Calculated properties

Q: What does DD-RSH-CAM give for interstitial Co in ZrO2 [Pca21]?
A: The distance from the Co atom to its nearest neighbour, O (charge -2) is 2.00 Å.

Task: estimate the HSE06 result for Co on Y's site in rhombohedral YOF [R-3m].
Answer: distance from the Co atom to its nearest neighbour, O (charge +1) 1.78 Å, displacement of the Co atom from the lattice site (charge +1) 0.66 Å, distance from the Co atom to its nearest neighbour, O (charge 0) 1.84 Å, displacement of the Co atom from the lattice site (charge 0) 0.56 Å, distance from the Co atom to its nearest neighbour, O (charge -1) 2.06 Å and displacement of the Co atom from the lattice site (charge -1) 0.35 Å